Simulation summary

Calculations on Ga₇P₄As₂Sb in R3m with PET-OMat-S (machine-learned potential) yield a formation energy of -0.32 eV per atom.
Calculations on Ag₂GaBSe₄ in I-4 with r2SCAN+D3(BJ) yield a formation energy of -0.32 eV per atom.
Calculations on Ru₃RhAu₄ in C222 with r2SCAN yield a formation energy of 0.37 eV per atom.
With MS1, we obtain for In2Al2N3As in Cmm2 a formation energy of -0.34 eV per atom.
With PBEsol, we obtain for HfZr2N in Immm a formation energy of -1.01 eV per atom.
Calculations on NaGaSTe in Cc with HSE06 yield a formation energy of -0.89 eV per atom.
With WC, we obtain for HfVAl in P4/nmm (remark: doubtful: it includes the strain energy of another functional's geometry) a formation energy of -0.18 eV per atom.
With LDA, we obtain for InGaAlAs₃ in C222₁ a formation energy of -0.34 eV per atom.
Calculations on AcRhH6 in R-3m with revTPSS yield a formation energy of -0.43 eV per atom.
With r2SCAN, we obtain for MnLi5 in Cmmm (remark: not the ground state) a formation energy of 0.11 eV per atom.
With LDA, we obtain for CaMn₂Si₂N in I4/mmm (remark: not the ground state; doubtful: it includes the strain energy of another functional's geometry) a formation energy of -0.60 eV per atom.
Calculations on HfTiPt2W2 in Imm2 with PET-OMat-S (machine-learned potential) yield a formation energy of -0.35 eV per atom.
Calculations on Mg₃MoO₆ in R3 with RPA@r2SCAN yield a formation energy of -2.60 eV per atom.
With PBEsol, we obtain for MgGe2S2Se in Immm a formation energy of -0.62 eV per atom.
With PET-OMat-S+D3(BJ) (machine-learned potential), we obtain for In₄TeSeS₂ in Cm a formation energy of -0.48 eV per atom.
With r2SCAN, we obtain for Cs₂CaCdBr₆ in Fm-3m a formation energy of -1.97 eV per atom.
With PET-MAD-S 1.6 (machine-learned potential), we obtain for Ca₃NF₃ in Pm-3m a formation energy of -3.13 eV per atom.
Calculations on Zr₂Te₄SeS in Pm with r2SCAN+D3(BJ) yield a formation energy of -1.00 eV per atom.
Calculations on HfZnGa₂ in P4/mmm with AM05 yield a formation energy of -0.45 eV per atom.
Calculations on TaW₄ in R-3m with MACE-MPA-0 (machine-learned potential) yield a formation energy of -0.08 eV per atom.
With PBEsol, we obtain for Cs₂MgI₄ in I4/mmm a formation energy of -1.52 eV per atom.
With vdW-DF3-opt2, we obtain for Sc₂ZrAuCu₂Al₃ in Amm2 a formation energy of -0.54 eV per atom.
Calculations on CsVSSe₂ in P-1 with r2SCAN yield a formation energy of -1.13 eV per atom.
With MS0, we obtain for CoPb2I6 in C2/m (remark: doubtful: it includes the strain energy of another functional's geometry) a formation energy of -0.62 eV per atom.
With rVV10, we obtain for Sc₂H₂IBr₃ in P3m1 a formation energy of -1.46 eV per atom.
Calculations on Zn₂InPN₄ in I-4 with PBEsol yield a formation energy of -0.39 eV per atom.
With MS1, we obtain for RbO₃ in P2₁ (remark: doubtful: it includes the strain energy of another functional's geometry) a formation energy of -0.59 eV per atom.
With HSE06, we obtain for MgSc2Zr in P4/mmm (remark: doubtful: it includes the strain energy of another functional's geometry) a formation energy of -0.06 eV per atom.
Calculations on ordered AlSe₀.₇₅S₀.₂₅ in Cm with PET-OMAD-S+D3(BJ) (machine-learned potential) yield a formation energy of -0.67 eV per atom.
With revTPSS, we obtain for TlGeSbI6 in P312 a formation energy of -0.49 eV per atom.
Calculations on LaCuRhGe2 in I-4m2 with PET-OMat-S (machine-learned potential) yield a formation energy of -0.67 eV per atom.
Calculations on Cu₂MgSiSe₂Te₂ in C2 with r2SCAN yield a formation energy of -0.48 eV per atom.